Simulation summary

compound & space group & case & observed & functional & remark & result \\
\hline
Cs3LiS2 & P21/m & - & - & r2SCAN & - & K0 17 GPa; G-modulus 7 GPa; elastic modulus 18 GPa \\
copper(II) chloride & Cc, no. 9 & - & - & a study of an altermagnet's splitting in HSE06 (with r²SCAN+rVV10's k-mesh correction) & - & average altermagnetic spin splitting (HSE06) 0.092 eV \\
P2TeSBr4 & P1 & - & - & r²SCAN+D4 & - & volume 34.1 Å^3/atom \\
Ba2C5N10Tb2 & Cmcm, no. 63 & - & - & r²SCAN+rVV10 & 4f moments left out & net spin moment 0.00 μB/atom \\
Lu5Cr3O12 & Pmc21 & - & - & r²SCAN+U & - & mass per unit volume 9.01 g/cm3; energy above the convex hull of competing phases 39 meV/atom \\
Ac3Fe4LaO12 & C2/m, no. 12 & - & - & r²SCAN linear response, mean field & - & molecular-field Néel point from a linear-response calculation 951 K \\
lithium arsenide & Fm-3m, no. 225 & - & - & r²SCANh & - & net spin moment 0.00 μB/atom \\
CaMg4O5 & C2/m, no. 12 & - & - & r2SCAN & - & mass per unit volume 3.52 g/cm3; energy above the convex hull of competing phases 72 meV/atom; cohesive energy 5.26 eV atom⁻¹ \\
Cl6CrMn & C2, no. 5 & element: Mn & - & PBEsol+U+V & - & average U value from linear response theory 6.55 eV; mean extended Hubbard parameter V for metal–ligand pairs (linear response) 0.38 eV; d-orbital contribution to the valence band maximum from PBEsol+U+V 9 % \\
Ag11MnO2 & C2/m, no. 12 & - & - & r2SCAN & - & mass per unit volume 9.55 g/cm3; energy above the convex hull of competing phases 23 meV/atom; cohesive energy 3.30 eV atom⁻¹; electronic density of states at the Fermi level N(EF) 0.30 per eV per atom \\
VZn3 & Pm-3m, no. 221 & - & - & PBE & - & net spin moment 0.00 μB/atom \\
ilmenite-type sodium niobate & - & - & NaNbO3 (Pbcm): band gap = 3.4 eV (photoconductivity) & DD-r²SCANH with spin-orbit coupling & - & calculated electronic band gap 7.04 eV \\
IrMgPtTa & Cm, no. 8 & - & - & r2SCAN & - & net spin moment 0.00 μB/atom \\
F6IrLiTl2 & P-3m1, no. 164 & - & - & HSE06 & - & calculated electronic band gap 3.94 eV \\
K2P2Pt & Cmcm, no. 63 & - & - & PBE & - & mass per unit volume 3.98 g/cm3; energy above the convex hull of competing phases 208 meV/atom; cohesive energy 3.19 eV atom⁻¹; electronic density of states at the Fermi level N(EF) 0.40 per eV per atom \\
AgBaNO5 & C2221, no. 20 & - & - & r²SCAN+rVV10 & - & mass per unit volume 4.68 g/cm3; energy above the convex hull of competing phases 59 meV/atom; cohesive energy 4.18 eV atom⁻¹ \\
CaF2·5H2O & P1, no. 1 & - & - & an optimally tuned hybrid & - & calculated electronic band gap 10.70 eV \\
LiCrSe2 & Fd-3m & - & - & r2SCAN & - & E_form -1.10 eV atom⁻¹ \\
CuPt-ordered GaInSb2 & - & - & - & r²SCAN+rVV10 & - & volume 31.6 Å^3/atom \\
Li2Mn2OTe2 & I4/mmm & - & - & a study of an altermagnet's splitting in HSE06 (with r²SCAN's k-mesh correction) & - & average altermagnetic spin splitting (HSE06) 0.417 eV \\
hexagonal AgCl6CrCs2 & - & - & - & r2SCAN & - & volume 28.0 Å^3/atom \\
Cs2InGaBr6 & Fm-3m & - & - & DD-r²SCANH with spin-orbit coupling & - & DD-r²SCANH direct–fundamental gap difference Eg,dir − Eg 0.74 eV \\
ThOsI & P63/mmc & - & - & r²SCAN+rVV10 & - & volume 31.2 Å^3/atom \\
rubidium strontium fluoride & R3c, no. 161 & - & - & HSE06 & - & calculated minimum direct band gap 8.23 eV \\
CCo3Sc & Pm-3m, no. 221 & - & - & r2SCAN & - & maximum local moment m_max 1.24 μ_B; net magnetization 0.66 T; unsigned degree of spin polarisation at EF 28 %; ferromagnetic stabilization energy relative to the lowest competing magnetic order 20 meV per magnetic atom \\
LiLuO2 & I41/amd, no. 141 & - & - & r2SCAN & - & mass per unit volume 7.50 g/cm3; energy above the convex hull of competing phases 7 meV/atom; cohesive energy 6.07 eV atom⁻¹ \\
Li2O5V3 & C2/m, no. 12 & - & - & r²SCAN+U & - & volume 8.9 Å^3/atom \\
Cl4CsLi3 & Cmcm, no. 63 & - & - & r2SCAN & - & volume 23.1 Å^3/atom \\
LiMn5Sn2 & P4/mmm, no. 123 & - & - & r2SCAN & - & calculated electronic band gap 0.00 eV \\
Tl2WO4 & Fd-3m & - & Tl2WO4 (phase not stated): formation enthalpy = -1159 kJ/mol, or -1.716 eV/atom (298 K) & r²SCANh & - & E_form -1.69 eV atom⁻¹ \\
BaI4Pb & R-3m, no. 166 & - & - & vdW-DF-cx & - & volume 42.6 Å^3/atom \\
Ge3PdSr & I4mm, no. 107 & - & - & r2SCAN & - & mass per unit volume 6.62 g/cm3; energy above the convex hull of competing phases -26 meV/atom; electronic density of states at the Fermi level N(EF) 0.34 per eV per atom \\